formula & space group & theory & result \\
\hline
tetragonal Pt12Si5 & I4/m & r²SCAN & ħω_p 3.24 eV; Fermi-surface rms average of vF 4.00 ×10⁵ m/s; ρ0λ product 20.1 ×10⁻¹⁶ Ω m²; minimum plasma frequency 2.96 eV; plasma frequency along the direction where it is highest 3.38 eV; resistivity × MFP along the best axis 18.6 ×10⁻¹⁶ Ω m² \\
Sc4MgRh5 & P4/mmm & r²SCAN & width of the hyperbolic region 0.00 eV; mean imaginary part of the interband dielectric function from 800 to 2500 nm 43 \\
trigonal RhTl2F6 & P-3m1 & r²SCAN & separation of the two highest valence bands in the VBM spin channel 0.00 eV \\
FeAl & Cmmm & r²SCAN & 3d orbital population per Fe atom (occupied states) 6.8; barycentre of the filled part of the Fe 3d band referenced to the Fermi energy -2.59 eV; 3p orbital population per Al atom (occupied states) 2.5; barycentre of the filled part of the Al 3p band referenced to the Fermi energy -4.12 eV \\
K3LiNiO4 & C2/c & r2SCAN+U & magnetization M 0.22 μB/atom \\
CoGa & P21 & r²SCAN & 3d orbital population per Co atom (occupied states) 7.9; barycentre of the filled part of the Co 3d band referenced to the Fermi energy -1.92 eV; 4s orbital population per Ga atom (occupied states) 1.1; barycentre of the filled part of the Ga 4s band referenced to the Fermi energy -6.99 eV; 4p orbital population per Ga atom (occupied states) 2.3; barycentre of the filled part of the Ga 4p band referenced to the Fermi energy -4.13 eV \\
rhombohedral Ag2MgBa & R3m & r²SCAN & calculated bandgap 0.00 eV \\
orthorhombic Fr2P3 & Fmmm & r2SCAN+rVV10 & effective hole mass parallel to b 0.55 m₀; effective hole mass along the crystallographic c axis 0.95 m₀; a-axis hole effective mass 3.4 m₀ \\
orthorhombic La5SbSe4 & Immm & r2SCAN+rVV10 & ε″ (interband, 3 eV) 3.9; ε″ (interband, 5 eV) 7.0 \\
rhombohedral In4BiAgS8 & R3m & r²SCAN & average partial charge on silver by Bader partitioning 0.47 e; average partial charge on bismuth by Bader partitioning 1.39 e; average partial charge on indium by Bader partitioning 1.43 e; average partial charge on sulfur by Bader partitioning -0.95 e \\
Y2CuZn2 & Immm & r²SCAN & L* 83; a* (CIELAB colour) -3; CIELAB b* 12; chroma C* 12 \\
monoclinic TaCuLi4O6 & C2 & r²SCAN & n-type DOS effective mass 22 m₀; 300 K effective density of conduction-band states NC 2.5e+21 cm^-3; energy separation to the next conduction band of the same spin 0.00 eV; mh* 11 m₀; DOS effective mass m*_DOS (holes) 20 m₀; Nv at room temperature 2.3e+21 cm^-3 \\
tetragonal SnLa2SrO & P4/mmm & r2SCAN+rVV10 & G-modulus 38.4 GPa; E 96.9 GPa; Poisson ratio (ν) 0.26; mass density 6.42 g/cm3; K 67.3 GPa; universal anisotropy 0.09 \\
tetragonal IrMnSrGe2 & I-4m2 & r²SCAN & G-modulus 53.9 GPa; E 132 GPa; Poisson ratio (ν) 0.23; mass density 8.31 g/cm3; K 80.2 GPa; universal anisotropy 0.30 \\
cubic In2Pd6Sr3 & Im-3m & r²SCAN & strontium 4d density of states at the Fermi energy per eV per strontium atom 0.47; palladium 4d density of states at the Fermi energy per eV per palladium atom 0.19; indium 5s density of states at the Fermi energy per eV per indium atom 0.064; indium 5p density of states at the Fermi energy per eV per indium atom 0.51 \\
monoclinic ThRb5O5 & C2/m & HSE06 & max abs(m) in O atomic spheres 0.39 Bohr magnetons \\